- D022 TaPd₃, r2SCAN structure: r2SCAN + spin-orbit coupling + Boltzmann transport with a constant mean free path (remark: not checked against measurements) transverse ordinary magnetoresistance Δρ/ρ0 (three-axis mean, B × mean free path = 100 T·nm) 0.26 %, transverse ordinary magnetoresistance Δρ/ρ0 (three-axis mean, B × mean free path = 1000 T·nm) 15 %, longitudinal orbital magnetoresistance Δρ/ρ at Bℓ = 100 T nm, averaged over three axes 0.19 %, longitudinal orbital magnetoresistance Δρ/ρ at Bℓ = 1000 T nm, averaged over three axes 13 %
- Y₂Au₂In (P4/mbm), r2SCAN structure: HSE06 + Boltzmann transport with a constant mean free path (remark: not checked against measurements) transverse ordinary magnetoresistance Δρ/ρ0 (three-axis mean, B × mean free path = 100 T·nm) 3.2 %, transverse ordinary magnetoresistance Δρ/ρ0 (three-axis mean, B × mean free path = 1000 T·nm) 61 %, longitudinal orbital magnetoresistance Δρ/ρ at Bℓ = 100 T nm, averaged over three axes 2.3 %, longitudinal orbital magnetoresistance Δρ/ρ at Bℓ = 1000 T nm, averaged over three axes 25 %
- Y₂Mo₃Si₄ (P2₁/c), r2SCAN structure, axes c < a < b: PBEsol + Boltzmann transport with a constant mean free path (remark: not checked against measurements) transverse ordinary magnetoresistance Δρ/ρ0 (three-axis mean, B × mean free path = 100 T·nm) 4.3 %, transverse ordinary magnetoresistance Δρ/ρ0 (three-axis mean, B × mean free path = 1000 T·nm) 100 %, longitudinal orbital magnetoresistance Δρ/ρ at Bℓ = 100 T nm, averaged over three axes 2.0 %, longitudinal orbital magnetoresistance Δρ/ρ at Bℓ = 1000 T nm, averaged over three axes 31 %
- Lu₃Ir₃Ga₈ (Immm), r2SCAN structure, axes a < b < c: r2SCAN + spin-orbit coupling + Boltzmann transport with a constant mean free path (remark: not checked against measurements) transverse ordinary magnetoresistance Δρ/ρ0 (three-axis mean, B × mean free path = 100 T·nm) 2.8 %, transverse ordinary magnetoresistance Δρ/ρ0 (three-axis mean, B × mean free path = 1000 T·nm) 84 %, longitudinal orbital magnetoresistance Δρ/ρ at Bℓ = 100 T nm, averaged over three axes 1.2 %, longitudinal orbital magnetoresistance Δρ/ρ at Bℓ = 1000 T nm, averaged over three axes 25 %
- A15 Nb3Si (Pm-3n), r2SCAN structure: r2SCAN + spin-orbit coupling + Boltzmann transport with a constant mean free path (remark: not checked against measurements; the lattice has imaginary phonons at 295 K in one or more functionals) transverse ordinary magnetoresistance Δρ/ρ0 (three-axis mean, B × mean free path = 100 T·nm) 2.1 %, transverse ordinary magnetoresistance Δρ/ρ0 (three-axis mean, B × mean free path = 1000 T·nm) 48 %, longitudinal orbital magnetoresistance Δρ/ρ at Bℓ = 100 T nm, averaged over three axes 0.92 %, longitudinal orbital magnetoresistance Δρ/ρ at Bℓ = 1000 T nm, averaged over three axes 16 %
- HfNiGa (P-62m), r2SCAN structure: PBEsol + Boltzmann transport with a constant mean free path (remark: not checked against measurements) transverse ordinary magnetoresistance Δρ/ρ0 (three-axis mean, B × mean free path = 100 T·nm) 0.84 %, transverse ordinary magnetoresistance Δρ/ρ0 (three-axis mean, B × mean free path = 1000 T·nm) 42 %, longitudinal orbital magnetoresistance Δρ/ρ at Bℓ = 100 T nm, averaged over three axes 0.42 %, longitudinal orbital magnetoresistance Δρ/ρ at Bℓ = 1000 T nm, averaged over three axes 21 %
- Lu₅NiPb₃ (P6₃/mcm), r2SCAN structure: r2SCAN + Boltzmann transport with a constant mean free path (remark: not checked against measurements) transverse ordinary magnetoresistance Δρ/ρ0 (three-axis mean, B × mean free path = 100 T·nm) 6.1 %, transverse ordinary magnetoresistance Δρ/ρ0 (three-axis mean, B × mean free path = 1000 T·nm) 130 %, longitudinal orbital magnetoresistance Δρ/ρ at Bℓ = 100 T nm, averaged over three axes 3.4 %, longitudinal orbital magnetoresistance Δρ/ρ at Bℓ = 1000 T nm, averaged over three axes 45 %
- Lu3BC3 (Cmcm), r2SCAN structure, axes a < b < c: r2SCAN + Boltzmann transport with a constant mean free path (remark: not checked against measurements) transverse ordinary magnetoresistance Δρ/ρ0 (three-axis mean, B × mean free path = 100 T·nm) 1.1 %, transverse ordinary magnetoresistance Δρ/ρ0 (three-axis mean, B × mean free path = 1000 T·nm) 39 %, longitudinal orbital magnetoresistance Δρ/ρ at Bℓ = 100 T nm, averaged over three axes 0.17 %, longitudinal orbital magnetoresistance Δρ/ρ at Bℓ = 1000 T nm, averaged over three axes 2.3 %
- ZrCu (P2₁/m), r2SCAN structure, axes a < b < c: PBEsol + Boltzmann transport with a constant mean free path (remark: not checked against measurements; the lattice has imaginary phonons at 295 K in one or more functionals) transverse ordinary magnetoresistance Δρ/ρ0 (three-axis mean, B × mean free path = 100 T·nm) 1.4 %, transverse ordinary magnetoresistance Δρ/ρ0 (three-axis mean, B × mean free path = 1000 T·nm) 39 %, longitudinal orbital magnetoresistance Δρ/ρ at Bℓ = 100 T nm, averaged over three axes 0.62 %, longitudinal orbital magnetoresistance Δρ/ρ at Bℓ = 1000 T nm, averaged over three axes 14 %
- Li₄Ba₃Sn₈ (C2/m), r2SCAN structure, axes b < c < a: LAK + Boltzmann transport with a constant mean free path (remark: not checked against measurements) transverse ordinary magnetoresistance Δρ/ρ0 (three-axis mean, B × mean free path = 100 T·nm) 2.5 %, transverse ordinary magnetoresistance Δρ/ρ0 (three-axis mean, B × mean free path = 1000 T·nm) 90 %, longitudinal orbital magnetoresistance Δρ/ρ at Bℓ = 100 T nm, averaged over three axes 1.1 %, longitudinal orbital magnetoresistance Δρ/ρ at Bℓ = 1000 T nm, averaged over three axes 21 %
- BaGe (Cmcm), r2SCAN structure, axes c < a < b: LAK + Boltzmann transport with a constant mean free path (remark: not checked against measurements) transverse ordinary magnetoresistance Δρ/ρ0 (three-axis mean, B × mean free path = 100 T·nm) 3.8 %, transverse ordinary magnetoresistance Δρ/ρ0 (three-axis mean, B × mean free path = 1000 T·nm) 180 %, longitudinal orbital magnetoresistance Δρ/ρ at Bℓ = 100 T nm, averaged over three axes 0.38 %, longitudinal orbital magnetoresistance Δρ/ρ at Bℓ = 1000 T nm, averaged over three axes 5.5 %
- LaRe₂Si₂ (Imma), r2SCAN structure, axes a < b < c: r2SCAN + Boltzmann transport with a constant mean free path (remark: not checked against measurements) transverse ordinary magnetoresistance Δρ/ρ0 (three-axis mean, B × mean free path = 100 T·nm) 1.8 %, transverse ordinary magnetoresistance Δρ/ρ0 (three-axis mean, B × mean free path = 1000 T·nm) 59 %, longitudinal orbital magnetoresistance Δρ/ρ at Bℓ = 100 T nm, averaged over three axes 0.82 %, longitudinal orbital magnetoresistance Δρ/ρ at Bℓ = 1000 T nm, averaged over three axes 18 %